Formula; Theory; Remark; 0 K thermochemical limit for the reaction [eV]
the gas-phase dissociative electron attachment e⁻ + Cr(CO)4(PF3) → Cr(CO)3(PF3)⁻ + CO; B2GP-PLYP-D3(BJ)//ωB97X-D3(BJ); not checked against measurements; -0.19